* interstitial oxygen close to the interface of m-ZrO2(001) with amorphous SiO2, 2.4 Å into the monoclinic ZrO2 from interface 1, bonded to 1 O at charge +2, bonded to 1 Si + 1 Zr at charge -2: HSE06 hybrid DFT (remark: one site in one model; the defect moves or rebonds away from this site; this method missed its lab check) transition level above valence band of monoclinic ZrO2 (0/-2) 2.25 eV, transition level below conduction band of monoclinic ZrO2 (0/-2) 2.96 eV, transition level above valence band of amorphous SiO2 (0/-2) 2.78 eV, transition level below conduction band of amorphous SiO2 (0/-2) 4.69 eV